First-principles data

| Compound | Symmetry | System | Theory | Remark | Smallest-magnitude principal value of the ⁶⁹Ga hyperfine tensor [MHz] | Intermediate-magnitude principal value of the ⁶⁹Ga hyperfine tensor [MHz] | Principal value of A(⁶⁹Ga) with the greatest magnitude [MHz] |
|---|---|---|---|---|---|---|---|
| alpha-gallium nitride | - | (Sn$_\text{Ga}$ + Cd$_\text{Ga}$) complex, charge +1, spin 1/2, about Cs symmetry, nucleus: Ga with 4 N at 1.93 to 1.95 Å, 1.95 Å from the atom with the most spin | HSE06 hybrid DFT | the isotropic part lacks core polarization | -88.0 | -92.1 | -92.4 |
| β-gallium(III) oxide | C2/m, #12 | Mo$_\text{Ga}$, charge 0, spin 3/2, on the Ga site with 6 O at a mean 2.00 Å, about Cs symmetry, nucleus: Ga with 4 O at 1.82 to 1.86 Å, 3.37 Å from the atom with the most spin, mean of 2 alike | HSE06 hybrid DFT | the isotropic part lacks core polarization | 20.1 | 20.1 | 22.8 |